Computed values

compound, symmetry, case, method, result
Sr3ScTi2O9, P-3m1, -, BEEF-vdW, density of states within about 0.4 eV of the Fermi level 0.451 states/eV per atom
NpAu2Si2, No. 139, "neutral Si vacancy, 25-atom cell, from the pure elements", PET-OMat-S (machine-learned potential), formation energy 1.03 eV
In3GaAl2AsSb5, No. 1, -, DFT-r2SCAN, volume 30.9 Å³ per atom
SrInAlGe2, No. 156, "Tl-on-Al substitution, 1 in 9", DFT-PBEsol, substitution energy 0.55 eV
AgCu2Zn3, No. 123, -, DFT-r2SCAN, calculated band gap 0.00 eV
MgY4Zn2Al, R-3m, "(10-10) surface, 7.3 Å film", r2SCAN+D3(BJ)-ATM, calculated band gap 0.00 eV
Ti6PtTe2, P-62m, "neutral Ti vacancy (11-fold site), 27-atom cell", DFT-r2SCAN, density of states within about 0.4 eV of the Fermi level 0.817 states/eV per atom
NbPd3, No. 194, -, vdW-DF3-opt2, formation energy -0.43 eV per atom